Computed values

Calculations on an indium atom occupying an iron lattice site (In_Fe) in Fe1 Ni1 Pt2 [P4/mmm] (on 1 of 8 sublattice sites) with HSE yield a net spin moment of the cell of 39.27 μB and a largest spin moment on one atom of 3.746 μB.
Calculations on a selenium atom occupying a ruthenium lattice site (Se_Ru) in Ba2 La1 O6 Ru1 [R-3] (on 1 of 4 sublattice sites) with TM (remark: not the ground state) yield a net spin moment of the cell of 8 μB and a largest spin moment on one atom of 1.819 μB.